* aqueous conversion of [Bi(C2H5O7P2)(H2O)4] (roughly pentagonal bipyramidal, singlet, ligand bound by 1 alcohol O and 2 phosphoryl O, protonated at phosphoryl O ×2) to [Bi(C2H5O7P2)(H2O)5] (dodecahedral, singlet, ligand bound by 3 phosphoryl O, protonated at alcohol O and phosphoryl O), balanced by liquid water; ligand, in any protonation state: 1-hydroxyethane-1,1-diphosphonate: ωB97M-V/SMD//B3LYP-D4 with no outer waters (remark: not checked against measurements) standard Gibbs energy change at 25 °C 7.8 kJ/mol
* aqueous conversion of [Ce(C2F3O2)(H2O)8]²⁺ (tricapped trigonal prismatic, doublet, ligand bound by 1 carboxyl O) to [Ce(C2F3O2)(H2O)6]²⁺ (square antiprismatic, doublet, ligand bound by 2 carboxyl O), balanced by liquid water; ligand, in any protonation state: trifluoroacetate: LC-ωPBE-D3(BJ)/SMD//B3LYP-D4 with no outer waters (remark: not checked against measurements) standard Gibbs energy change at 25 °C -4.7 kJ/mol
* aqueous conversion of [BiBr(H2O)7]²⁺ (dodecahedral, singlet) to [BiBr(H2O)6]²⁺ (pentagonal bipyramidal, singlet), water in the balanced reaction taken as liquid: PBE0-D3(BJ)/SMD//B3LYP-D4 with no outer waters (remark: not checked against measurements) standard Gibbs energy change at 25 °C 4.6 kJ/mol
* aqueous conversion of [Mg(C2H7O7P2)(H2O)4]⁺ (octahedral, singlet, ligand bound by 2 phosphoryl O, protonated at alcohol O and phosphoryl O ×3) to [Mg(C2H7O7P2)(H2O)5]⁺ (octahedral, singlet, ligand bound by 1 phosphoryl O, protonated at alcohol O and phosphoryl O ×3), balanced by liquid water; ligand, in any protonation state: 1-hydroxyethane-1,1-diphosphonate: ωB97M-V/SMD//B3LYP-D4 with no outer waters (remark: not checked against measurements) standard Gibbs energy change at 25 °C 11.5 kJ/mol